DFT results

Crystal & Symmetry & Method & Result \\
\hline
Ag$_3$AuIn$_2$ & Cmmm, orthorhombic & r2SCAN & electrons per atom (filled shells, In 5p) 2.4; band centre from the Fermi level (filled shells, In 5p) -3.67 eV \\
Ba$_2$MgZnSb$_4$ & I$\bar{4}$m2, tetragonal & r²SCAN+rVV10 & electrons per atom (filled shells, Sb 5p) 4.3; band centre from the Fermi level (filled shells, Sb 5p) -2.25 eV \\
FeRu$_4$Al$_5$ & P4/mmm, tetragonal & r2SCAN & electrons per atom (filled shells, Fe 3d) 6.8; band centre from the Fermi level (filled shells, Fe 3d) -2.77 eV; electrons per atom (filled shells, Ru 4d) 7.6; band centre from the Fermi level (filled shells, Ru 4d) -2.20 eV; electrons per atom (filled shells, Al 3p) 2.1; band centre from the Fermi level (filled shells, Al 3p) -3.83 eV \\
Ba$_3$HfF$_{10}$ & Cmcm, orthorhombic & r2SCAN & electrons per atom (filled shells, Ba 5p) 5.9; band centre from the valence band top (filled shells, Ba 5p) -8.33 eV; electrons per atom (filled shells, Hf 5d) 1.4; band centre from the valence band top (filled shells, Hf 5d) -2.66 eV; electrons per atom (filled shells, F 2p) 5.7; band centre from the valence band top (filled shells, F 2p) -1.24 eV \\
La$_2$PtCu$_4$Ge$_3$ & P$\bar{4}$m2, tetragonal & r2SCAN & electrons per atom (filled shells, La 5d) 2.2; band centre from the Fermi level (filled shells, La 5d) -2.68 eV; electrons per atom (filled shells, La 4f) 0.2; band centre from the Fermi level (filled shells, La 4f) -1.92 eV; electrons per atom (filled shells, Pt 5d) 9.1; band centre from the Fermi level (filled shells, Pt 5d) -3.12 eV \\
Th2ZrB6C3 & P6/mmm & r2SCAN & electrons per atom (filled shells, Th 6d) 2.1; band centre from the Fermi level (filled shells, Th 6d) -4.47 eV; electrons per atom (filled shells, Th 5f) 0.7; band centre from the Fermi level (filled shells, Th 5f) -2.17 eV; electrons per atom (filled shells, Zr 4d) 2.8; band centre from the Fermi level (filled shells, Zr 4d) -3.15 eV \\
PbCo$_2$(HPO$_3$)$_3$ & Cm, monoclinic & r²SCAN+U & electrons per atom (filled shells, Pb 6s) 1.9; band centre from the valence band top (filled shells, Pb 6s) -5.33 eV; electrons per atom (filled shells, Pb 6p) 0.8; band centre from the valence band top (filled shells, Pb 6p) -3.79 eV; electrons per atom (filled shells, Co 3d) 7.2; band centre from the valence band top (filled shells, Co 3d) -2.37 eV \\
Sr$_2$Rh$_7$P$_6$ & P$\bar{4}$2$_1$m, tetragonal & r2SCAN & electrons per atom (filled shells, Rh 4d) 8.4; band centre from the Fermi level (filled shells, Rh 4d) -3.28 eV; electrons per atom (filled shells, P 3p) 3.5; band centre from the Fermi level (filled shells, P 3p) -4.76 eV \\
calcium silicon nitride & P2$_1$/c, monoclinic & r2SCAN & electrons per atom (filled shells, Si 3p) 1.1; band centre from the valence band top (filled shells, Si 3p) -4.28 eV; electrons per atom (filled shells, N 2p) 4.6; band centre from the valence band top (filled shells, N 2p) -2.52 eV \\
SrNiPdGe$_2$ & I$\bar{4}$m2, tetragonal & r2SCAN & electrons per atom (filled shells, Ge 4p) 3.2; band centre from the Fermi level (filled shells, Ge 4p) -3.06 eV \\
Rh2O3(II)-type Fe2O3 & Pbcn & r²SCAN+U & electrons per atom (filled shells, Fe 3d) 5.7; band centre from the valence band top (filled shells, Fe 3d) -5.79 eV; electrons per atom (filled shells, O 2p) 5.2; band centre from the valence band top (filled shells, O 2p) -3.08 eV \\
CaRuAl$_4$Si$_2$ & P4/mmm, tetragonal & r2SCAN & electrons per atom (filled shells, Ru 4d) 7.9; band centre from the Fermi level (filled shells, Ru 4d) -2.41 eV; electrons per atom (filled shells, Al 3p) 2.0; band centre from the Fermi level (filled shells, Al 3p) -3.96 eV; electrons per atom (filled shells, Si 3p) 3.3; band centre from the Fermi level (filled shells, Si 3p) -3.45 eV \\
Sc2HfIr9 & P4/mmm & r2SCAN & electrons per atom (filled shells, Sc 3d) 2.0; band centre from the Fermi level (filled shells, Sc 3d) -2.76 eV; electrons per atom (filled shells, Hf 5d) 3.1; band centre from the Fermi level (filled shells, Hf 5d) -3.44 eV; electrons per atom (filled shells, Ir 5d) 7.9; band centre from the Fermi level (filled shells, Ir 5d) -2.98 eV \\
Na$_3$EuBr$_6$ & R3, rhombohedral & r²SCAN+rVV10 & electrons per atom (filled shells, Eu 5d) 1.7; electrons per atom (filled shells, Eu 4f) 6.3; band centre from the valence band top (filled shells, Eu 4f) -1.10 eV; electrons per atom (filled shells, Br 4p) 5.5; band centre from the valence band top (filled shells, Br 4p) -1.14 eV \\
CrF$_3$·9H$_2$O & R3, rhombohedral & r²SCAN+U+rVV10 & electrons per atom (filled shells, F 2p) 5.7; band centre from the valence band top (filled shells, F 2p) -2.56 eV \\
C$_{10}$H$_{16}$CuIN$_4$S$_2$ & C2/c, monoclinic & r²SCAN+rVV10 & electrons per atom (filled shells, N 2p) 2.8; band centre from the valence band top (filled shells, N 2p) -6.73 eV; electrons per atom (filled shells, H 1s) 0.6; band centre from the valence band top (filled shells, H 1s) -6.76 eV; electrons per atom (filled shells, Cu 3d) 9.8; band centre from the valence band top (filled shells, Cu 3d) -1.14 eV \\
α2-Ti$_3$Ga & - & r2SCAN & electrons per atom (filled shells, Ti 3d) 2.9; band centre from the Fermi level (filled shells, Ti 3d) -1.16 eV; electrons per atom (filled shells, Ga 4s) 1.2; band centre from the Fermi level (filled shells, Ga 4s) -6.86 eV; electrons per atom (filled shells, Ga 4p) 2.7; band centre from the Fermi level (filled shells, Ga 4p) -2.47 eV \\
spinel CuRh$_2$S$_4$ & Fd$\bar{3}$m, cubic & r2SCAN & electrons per atom (filled shells, Cu 3d) 9.6; band centre from the Fermi level (filled shells, Cu 3d) -2.49 eV; electrons per atom (filled shells, Rh 4d) 7.8; band centre from the Fermi level (filled shells, Rh 4d) -2.85 eV; electrons per atom (filled shells, S 3p) 4.5; band centre from the Fermi level (filled shells, S 3p) -3.94 eV \\
SrY$_2$Si$_3$O$_{10}$ & P$\bar{1}$, triclinic & r2SCAN & electrons per atom (filled shells, Y 4d) 1.1; band centre from the valence band top (filled shells, Y 4d) -2.71 eV; electrons per atom (filled shells, Si 3p) 0.9; band centre from the valence band top (filled shells, Si 3p) -3.92 eV; electrons per atom (filled shells, O 2p) 5.1; band centre from the valence band top (filled shells, O 2p) -2.24 eV \\
Sn$_3$Se$_2$S$_2$ & C2/m, monoclinic & r²SCAN+rVV10 & electrons per atom (filled shells, Sn 5s) 1.6; band centre from the valence band top (filled shells, Sn 5s) -6.15 eV; electrons per atom (filled shells, Sn 5p) 1.9; electrons per atom (filled shells, Se 4p) 4.5; band centre from the valence band top (filled shells, Se 4p) -2.27 eV; electrons per atom (filled shells, S 3p) 4.6 \\
LaCeH2I4 & P-6m2 & r²SCAN+rVV10 & electrons per atom (filled shells, La 5d) 1.9; electrons per atom (filled shells, La 4f) 0.2; band centre from the valence band top (filled shells, La 4f) -2.39 eV; electrons per atom (filled shells, Ce 5d) 1.9; electrons per atom (filled shells, Ce 4f) 1.2; band centre from the valence band top (filled shells, Ce 4f) -0.27 eV \\
BaCuBe$_2$F$_8$ & C2/m, monoclinic & r²SCAN+U & electrons per atom (filled shells, Ba 5p) 5.9; band centre from the valence band top (filled shells, Ba 5p) -9.82 eV; electrons per atom (filled shells, Cu 3d) 9.1; band centre from the valence band top (filled shells, Cu 3d) -2.67 eV; electrons per atom (filled shells, F 2p) 5.7; band centre from the valence band top (filled shells, F 2p) -2.92 eV \\
RbCuCrF$_6$ & C2, monoclinic & r²SCAN+U & electrons per atom (filled shells, F 2p) 5.7; band centre from the valence band top (filled shells, F 2p) -3.80 eV \\
La$_3$Pt$_6$Ga$_2$ & Im$\bar{3}$m, cubic & r2SCAN & electrons per atom (filled shells, La 5d) 2.1; band centre from the Fermi level (filled shells, La 5d) -2.96 eV; electrons per atom (filled shells, La 4f) 0.2; band centre from the Fermi level (filled shells, La 4f) -2.74 eV; electrons per atom (filled shells, Pt 5d) 8.9; band centre from the Fermi level (filled shells, Pt 5d) -3.61 eV \\
Ca6SbAs3 & Cmc21 & r²SCAN+rVV10 & electrons per atom (filled shells, As 4p) 5.0; band centre from the valence band top (filled shells, As 4p) -1.63 eV \\
YPt$_3$P & P4mm, tetragonal & r2SCAN & electrons per atom (filled shells, Y 4d) 2.0; band centre from the Fermi level (filled shells, Y 4d) -3.42 eV; electrons per atom (filled shells, Pt 5d) 8.9; band centre from the Fermi level (filled shells, Pt 5d) -3.98 eV; electrons per atom (filled shells, P 3p) 3.5; band centre from the Fermi level (filled shells, P 3p) -5.91 eV \\
MgCo4O8 & C2/m & r²SCAN+U & electrons per atom (filled shells, Co 3d) 7.0; band centre from the valence band top (filled shells, Co 3d) -2.95 eV; electrons per atom (filled shells, O 2p) 4.9; band centre from the valence band top (filled shells, O 2p) -3.33 eV \\
Y$_8$Bi$_3$Sb$_3$ & C2, monoclinic & r²SCAN+rVV10 & electrons per atom (filled shells, Sb 5s) 1.5; band centre from the Fermi level (filled shells, Sb 5s) -9.98 eV; electrons per atom (filled shells, Sb 5p) 3.8; band centre from the Fermi level (filled shells, Sb 5p) -3.20 eV \\
La$_3$ZnO & Cmcm, orthorhombic & r²SCAN+rVV10 & electrons per atom (filled shells, La 5d) 2.2; band centre from the Fermi level (filled shells, La 5d) -1.48 eV; electrons per atom (filled shells, La 4f) 0.1; band centre from the Fermi level (filled shells, La 4f) -1.79 eV; electrons per atom (filled shells, Zn 3d) 9.9; band centre from the Fermi level (filled shells, Zn 3d) -7.08 eV \\
Co3Be2Si & P-3m1 & r2SCAN & electrons per atom (filled shells, Co 3d) 8.0; band centre from the Fermi level (filled shells, Co 3d) -2.00 eV; electrons per atom (filled shells, Si 3p) 2.7; band centre from the Fermi level (filled shells, Si 3p) -5.13 eV \\
Sc$_2$MgRu & P4/mmm, tetragonal & r2SCAN & electrons per atom (filled shells, Sc 3d) 1.9; band centre from the Fermi level (filled shells, Sc 3d) -1.80 eV; electrons per atom (filled shells, Ru 4d) 7.5; band centre from the Fermi level (filled shells, Ru 4d) -2.26 eV \\
KSrHgI$_5$ & C2/c, monoclinic & r²SCAN+rVV10 & electrons per atom (filled shells, K 3p) 6.0; band centre from the valence band top (filled shells, K 3p) -12.97 eV; electrons per atom (filled shells, Hg 5d) 10; band centre from the valence band top (filled shells, Hg 5d) -5.97 eV; electrons per atom (filled shells, I 5p) 5.6; band centre from the valence band top (filled shells, I 5p) -1.16 eV \\